Simulation summary

Compound; System; Theory; Remark; Result
OH-terminated wz-CoO(0001), 5.7 bridge-bonded OH per nm², a model for cobalt's native oxide; "reaction O-H* + MoO2Cl2 → O-MoO2Cl* + HCl at a full inhibitor layer of aniline (bound by aniline + OH* → C6H6N* + H2O; 3.6 per nm²), less one molecule per cell,, 1.40 nm² cell, gas at 10 Pa"; transition-state theory on rev-vdW-DF2//r²SCAN+rVV10; "not checked against measurements; the reference layer relaxed to a lower form; this method nearly closes the oxide's gap; with estimated vibrations"; "lg(r_net / s⁻¹) per site, competing pathways excluded, T = 250 °C 0.3; lg(r_net / s⁻¹) per site, competing pathways excluded, T = 400 °C 2.9; lg(r_net / s⁻¹) per site, competing pathways excluded, T = 550 °C 2.9"
bare TiN(100); "reaction [CHO2]* + Mo(CO)6 → [CHO2]Mo(CO)5* + CO at a full inhibitor layer of HCOOH (bound by HCOOH → CHO2* + ½ H2; 5.6 per nm²), 1.78 nm² cell, gas at 10 Pa"; transition-state theory on optB88-vdW//r²SCAN+rVV10; "not checked against measurements; from a constrained structure, not a true saddle; its electronic state is in doubt; with estimated vibrations"; "lg(r_net / s⁻¹) per site, competing pathways excluded, T = 150 °C -18.4; lg(r_net / s⁻¹) per site, competing pathways excluded, T = 250 °C -15.3; lg(r_net / s⁻¹) per site, competing pathways excluded, T = 350 °C -13.1"
bare TiSi2 (C54) (001); reaction HfCp(OMe)3 → Hf(OMe)3* + C5H5* (HfCp(OMe)3 = (cyclopentadienyl)trimethoxohafnium), 1.57 nm² cell, gas at 10 Pa; transition-state theory on rev-vdW-DF2//r²SCAN+rVV10; "this method missed its lab check on sticking probabilities; a higher saddle may lie on the way; other bonds change too; the product can fall back, so it assumes a further step that takes 1 s; the saddle may be that of another motion; the slab has a lower form; with estimated vibrations"; "lg(r_net / s⁻¹) per site, competing pathways excluded, T = 150 °C -0.8; lg(r_net / s⁻¹) per site, competing pathways excluded, T = 250 °C -0.5; lg(r_net / s⁻¹) per site, competing pathways excluded, T = 350 °C -0.3; lg(r_net / s⁻¹) per site, competing pathways excluded, T = 450 °C -0.1"
amorphous Al2O3 surface with 7.2 F atoms per nm²; "reaction Ru(tmm)(CO)3 → Ru(tmm)(CO)2* + CO (Ru(tmm)(CO)3 = tricarbonyl(trimethylenemethane)ruthenium) at a full inhibitor layer of (dimethylamino)trimethylsilane (bound by SiMe3(NMe2) → SiMe3(NMe2)*; 0.9 per nm²), 1.11 nm² cell, gas at 10 Pa"; transition-state theory on ωB97M-V//r²SCAN+rVV10; "not checked against measurements; one patch of a glass that a learned potential made; the slab has a lower form; with estimated vibrations"; "lg(r_net / s⁻¹) per site, competing pathways excluded, T = 150 °C -9.1; lg(r_net / s⁻¹) per site, competing pathways excluded, T = 250 °C -7.3; lg(r_net / s⁻¹) per site, competing pathways excluded, T = 350 °C -6.1"
a-HfO2 (6.7 OH/nm²); "reaction [CHO2]* + HfCl4 → Cl* + [CHO2]HfCl3* at a full inhibitor layer of HCOOH (bound by HCOOH + OH* → CHO2* + H2O; 6.7 per nm²), 1.19 nm² cell, gas at 10 Pa"; transition-state theory on r²SCAN+rVV10; "not checked against measurements; from a constrained structure, not a true saddle; in the adsorbed product the ligand only bridges to the surface; no saddle was found; one patch of a glass that a learned potential made; the product can fall back, so it assumes a further step that takes 1 s; with estimated vibrations"; "lg(r_net / s⁻¹) per site, competing pathways excluded, T = 150 °C 0.7; lg(r_net / s⁻¹) per site, competing pathways excluded, T = 250 °C -1.9; lg(r_net / s⁻¹) per site, competing pathways excluded, T = 350 °C -3.8"
clean (0001) facet of Ru; "reaction HfCl4 → HfCl3* + Cl* at a full inhibitor layer of 1,2-ethanedithiol (bound by ethanedithiol → C2H5S2* + ½ H2; 3.2 per nm²), less one molecule per cell,, 1.57 nm² cell, gas at 10 Pa"; transition-state theory on optB88-vdW//r²SCAN+rVV10; "not checked against measurements; from a constrained structure, not a true saddle; the product can fall back, so it assumes a further step that takes 1 s; with estimated vibrations"; "lg(r_net / s⁻¹) per site, competing pathways excluded, T = 150 °C 1.6; lg(r_net / s⁻¹) per site, competing pathways excluded, T = 250 °C 1.4; lg(r_net / s⁻¹) per site, competing pathways excluded, T = 350 °C 1.2"
clean (110) facet of Cu; "reaction Ru(EtCp)2 → C14H17Ru* + H* (by C-H scission; Ru(EtCp)2 = bis(ethylcyclopentadienyl)ruthenium) at a full inhibitor layer of (dimethylamino)trimethylsilane (bound by SiMe3(NMe2) → SiC5H14N* + ½ H2; 1.9 per nm²), less one molecule per cell,, 1.08 nm² cell, gas at 10 Pa"; transition-state theory on optB88-vdW//r²SCAN+rVV10; "not checked against measurements; assumes that the H is carried off; with estimated vibrations"; "lg(r_net / s⁻¹) per site, competing pathways excluded, T = 150 °C -1.8; lg(r_net / s⁻¹) per site, competing pathways excluded, T = 250 °C 0.9; lg(r_net / s⁻¹) per site, competing pathways excluded, T = 350 °C 1.1"
NiAl (110), bare; "reaction Hf(NMe2)4 → C8H23HfN4* + H* (by C-H scission; Hf(NMe2)4 = tetrakis(dimethylamido)hafnium) at a full inhibitor layer of butanethiol (bound by BuSH → C4H9S* + ½ H2; 6.5 per nm²), 0.92 nm² cell, gas at 10 Pa"; transition-state theory on rev-vdW-DF2//r²SCAN+rVV10; "not checked against measurements; a surface atom is drawn up, over an unknown barrier; crowded by its periodic images; from a constrained structure, not a true saddle; the final products' energy is unknown; the inhibitors move aside, over an unknown barrier; with estimated vibrations"; "lg(r_net / s⁻¹) per site, competing pathways excluded, T = 150 °C -81.9; lg(r_net / s⁻¹) per site, competing pathways excluded, T = 250 °C -67.5; lg(r_net / s⁻¹) per site, competing pathways excluded, T = 350 °C -57.7"
a-SiO2 (4.1 OH/nm²); "reaction O-[C3H9Si]* + Ir(MeCp)(chd) → O-Ir(chd)* + [C3H9Si]MeCp (Ir(MeCp)(chd) = (1,3-cyclohexadiene)(methylcyclopentadienyl)iridium) at a full inhibitor layer of (dimethylamino)trimethylsilane (bound by SiMe3(NMe2) + H* → SiC3H9* + C2H7N; 2.8 per nm²), 1.45 nm² cell, gas at 10 Pa"; transition-state theory on ωB97M-V//r²SCAN+rVV10; "not checked against measurements; from a constrained structure, not a true saddle; one patch of a glass that a learned potential made; the final products' energy is unknown; the slab has a lower form; with estimated vibrations"; "lg(r_net / s⁻¹) per site, competing pathways excluded, T = 150 °C -46.6; lg(r_net / s⁻¹) per site, competing pathways excluded, T = 250 °C -38.0; lg(r_net / s⁻¹) per site, competing pathways excluded, T = 350 °C -32.1"
disordered RuO2/Ru(0001) with 3.8 OH nm⁻², a stand-in for ruthenium's native oxide; "reaction hexyne → C6H10* (in which its C bonds to the surface's O; hexyne = 3-hexyne), 1.57 nm² cell, gas at 10 Pa"; transition-state theory on r²SCAN+rVV10; "this method missed its lab check on sticking probabilities; one patch of a glass that a learned potential made; with estimated vibrations"; "lg(r_net / s⁻¹) per site, competing pathways excluded, T = 150 °C -0.2; lg(r_net / s⁻¹) per site, competing pathways excluded, T = 250 °C 0.6; lg(r_net / s⁻¹) per site, competing pathways excluded, T = 350 °C 0.4; lg(r_net / s⁻¹) per site, competing pathways excluded, T = 450 °C 0.2"
bare TaN(100), cubic phase, distorted; "reaction [C6H6N]* + Ta(NMe2)5 → NMe2* + [C6H6N]Ta(NMe2)4* (Ta(NMe2)5 = pentakis(dimethylamido)tantalum) at a full inhibitor layer of aniline (bound by aniline → C6H6N* + ½ H2; 3.9 per nm²), less one molecule per cell,, 1.54 nm² cell, gas at 10 Pa"; transition-state theory on rev-vdW-DF2//r²SCAN+rVV10; "not checked against measurements; from a constrained structure, not a true saddle; its electronic state is in doubt; the final products' energy is unknown; the ideal slab's distortion is peculiar to this cell; with estimated vibrations"; "lg(r_net / s⁻¹) per site, competing pathways excluded, T = 150 °C -69.2; lg(r_net / s⁻¹) per site, competing pathways excluded, T = 250 °C -57.1; lg(r_net / s⁻¹) per site, competing pathways excluded, T = 350 °C -48.8"
amorphous WO3 surface bearing 4.1 OH groups per square nanometer, a model of the native oxide on W metal; reaction O-H* + Ru(chd)(CO)3 → O-Ru(CO)3(chd·H)* (Ru(chd)(CO)3 = tricarbonyl(1,3-cyclohexadiene)ruthenium), 1.46 nm² cell, gas at 10 Pa; transition-state theory on rev-vdW-DF2//r²SCAN+rVV10; "this method missed its lab check on sticking probabilities; a higher saddle may lie on the way; one patch of a glass that a learned potential made; the product can fall back, so it assumes a further step that takes 1 s"; "lg(r_net / s⁻¹) per site, competing pathways excluded, T = 150 °C -8.4; lg(r_net / s⁻¹) per site, competing pathways excluded, T = 250 °C -9.7; lg(r_net / s⁻¹) per site, competing pathways excluded, T = 350 °C -10.5; lg(r_net / s⁻¹) per site, competing pathways excluded, T = 450 °C -11.1"